First-principles data

With rev-vdW-DF2, we obtain for vanadium tungsten silicide (VW4Si3) [#140] a density of states N(E) averaged over approximately E_F ± 0.4 eV of 0.535 states/eV per atom.
Calculations on Mn substituting for Mg in MgTb [Pm-3m] (25% Mn) with PBEsol+SOC yield a density of states N(E) averaged over approximately E_F ± 0.4 eV of 3.559 states/eV per atom, a total spin magnetic moment of the cell of 26.92 μB, a highest spin magnetic moment among all atomic sites of 5.638 μB and a maximum absolute local orbital moment of 1.734 μB.
Calculations on SrCaPdGa intermetallic [#5] with r²SCAN+SOC yield a density of states N(E) averaged over approximately E_F ± 0.4 eV of 0.587 states/eV per atom.
Calculations on yttrium scandium hafnium nitride (YSc2Hf3N6) [#12] with optB88-vdW yield a density of states N(E) averaged over approximately E_F ± 0.4 eV of 0.215 states/eV per atom.
Calculations on ordered In2.5Al0.5NAs2 [#156] with BLYP yield a density of states N(E) averaged over approximately E_F ± 0.4 eV of 0.094 states/eV per atom.
With vdW-DF3-opt2, we obtain for neutral O_i in Mo5RuAgAl intermetallic [#25] (cell size N_atoms = 32) a density of states N(E) averaged over approximately E_F ± 0.4 eV of 0.591 states/eV per atom.
Calculations on Ti2MoCo9 intermetallic [#160] with DFT-LDA yield a density of states N(E) averaged over approximately E_F ± 0.4 eV of 1.351 states/eV per atom.
Calculations on neutral Ga_In (site 1 of 4) in Ga2In4N5As [#1] (cell size N_atoms = 24) with BEEF-vdW yield a density of states N(E) averaged over approximately E_F ± 0.4 eV of 0.079 states/eV per atom.
Calculations on Y4ON [#22] with optPBE-vdW yield a density of states N(E) averaged over approximately E_F ± 0.4 eV of 0.747 states/eV per atom.
Calculations on Y8FeGa2 [C2/m] with MS0 yield a density of states N(E) averaged over approximately E_F ± 0.4 eV of 0.832 states/eV per atom.
Calculations on neutral He_i in InCu6O8Cl [#225] (cell size N_atoms = 32) with GGA-PBEsol yield a density of states N(E) averaged over approximately E_F ± 0.4 eV of 0.461 states/eV per atom.
With HSE, we obtain for neutral Se_Pt in PtTaSe2Te2 [#164] (cell size N_atoms = 24) a density of states N(E) averaged over approximately E_F ± 0.4 eV of 0.287 states/eV per atom.
With HSE12, we obtain for diplatinum silicide [#157] a density of states N(E) averaged over approximately E_F ± 0.4 eV of 0.126 states/eV per atom.
With GFN1-xTB (tight binding), we obtain for Pt_Nb in 2H-niobium diselenide (1 out of 8) (remark: doubtful: the average over energy may be far from the value at the Fermi level itself, and can even change the other way) a density of states N(E) averaged over approximately E_F ± 0.4 eV of 0.824 states/eV per atom.
Calculations on neutral V_Al (site 6 of 6) in Al3N2As [#156] (cell size N_atoms = 36) with GGA-PBEsol yield a density of states N(E) averaged over approximately E_F ± 0.4 eV of 0.122 states/eV per atom.
With r²SCAN, we obtain for neutral Si_C in ordered Zr2CSi0.5Sn0.5 [#187] (cell size N_atoms = 32) a density of states N(E) averaged over approximately E_F ± 0.4 eV of 0.359 states/eV per atom.
With GGA-PBEsol, we obtain for Ga_B in lanthanum osmium boride (LaOs2B2) [#70] (1 out of 12) a density of states N(E) averaged over approximately E_F ± 0.4 eV of 0.463 states/eV per atom.
With r²SCAN+rVV10, we obtain for Ag substituting for Zn in Sc4CoZnGa2 [R-3m] (1 in 4) a density of states N(E) averaged over approximately E_F ± 0.4 eV of 0.463 states/eV per atom, a spin polarization P close to the Fermi level of -2.60 %, a total spin magnetic moment of the cell of 2.964 μB and a highest spin magnetic moment among all atomic sites of 1.698 μB.
Calculations on Zn substituting for In (next to 12 Cu, 1 In and 3 Mg) in MgCu8In3 [Cm] (1 in 9) with HSE yield a density of states N(E) averaged over approximately E_F ± 0.4 eV of 0.307 states/eV per atom.
Calculations on Ge_As (5-fold site) in calcium nickel arsenide (Ca2Ni3As4) [#99] (1 out of 16) with HSE yield a density of states N(E) averaged over approximately E_F ± 0.4 eV of 0.361 states/eV per atom.
With GGA-PBEsol, we obtain for Zr substituting for Hf (3-fold site) in Hf4Bi2SbP [P-3m1] (6.25% Zr) a density of states N(E) averaged over approximately E_F ± 0.4 eV of 0.308 states/eV per atom.
Calculations on Ir substituting for Al in β1-Cu3Al [Fm-3m] (1 in 8) with DFT-LDA yield a density of states N(E) averaged over approximately E_F ± 0.4 eV of 0.288 states/eV per atom.
With GGA-PBEsol, we obtain for a neutral Al-on-Mo antisite in Ti4MoAl3 [P4/mmm] (32-atom cell) a density of states N(E) averaged over approximately E_F ± 0.4 eV of 0.821 states/eV per atom.
With GGA-PBEsol, we obtain for LaY5Sb4As2 [P1] a density of states N(E) averaged over approximately E_F ± 0.4 eV of 0.176 states/eV per atom and a mixing energy relative to LaY5Sb6 and LaY5As6 in the C2/m structure of 22.70 meV per atom.
Calculations on Zr_Hf in HfCuSn intermetallic [#186] (1 out of 12) with r²SCAN+SOC yield a density of states N(E) averaged over approximately E_F ± 0.4 eV of 0.344 states/eV per atom.
Calculations on La3Pt3InGa2 intermetallic [#38] with BEEF-vdW yield a density of states N(E) averaged over approximately E_F ± 0.4 eV of 0.674 states/eV per atom.
With GGA-PBEsol, we obtain for calcium arsenide (Ca5As3) [#193] a density of states N(E) averaged over approximately E_F ± 0.4 eV of 0.266 states/eV per atom.
With r²SCAN, we obtain for Zr_V in Nb7V intermetallic [#139] (1 out of 4) a density of states N(E) averaged over approximately E_F ± 0.4 eV of 1.423 states/eV per atom.
With GGA-PBEsol, we obtain for neutral Co_Ir in TiIrCo6 intermetallic [#123] (cell size N_atoms = 32) a density of states N(E) averaged over approximately E_F ± 0.4 eV of 1.403 states/eV per atom, a spin polarization P close to the Fermi level of -10.46 %, a total spin magnetic moment of the cell of 22.05 μB and a highest spin magnetic moment among all atomic sites of 1.786 μB.
With DFT-LDA, we obtain for Ir substituting for Si in 1T-SiTe2 [P-3m1] (1 in 9) a density of states N(E) averaged over approximately E_F ± 0.4 eV of 0.451 states/eV per atom.
Calculations on V6PtNi intermetallic [#200] with r²SCAN+SOC yield a density of states N(E) averaged over approximately E_F ± 0.4 eV of 1.176 states/eV per atom.
Calculations on Mo_Sn in A15 SnTa3 (1 out of 8) with GAM yield a density of states N(E) averaged over approximately E_F ± 0.4 eV of 0.909 states/eV per atom.